First-principles data

Crystal, Theory, Remark, Result
C2/m Ga2O3(100) on Fm-3m CaSe(100), r2SCAN+rVV10 with HSE06 band edges, -, VBO (Ga2O3 relative to CaSe) -3.28 eV; CBO (Ga2O3 relative to CaSe) -1.96 eV
"tetragonal YSi2(001)/trigonal CaMg2Sb2(0001), coincidence cell 2", r2SCAN+rVV10, this method failed a lab check: work of separation, work of interfacial separation 0.807 J/m²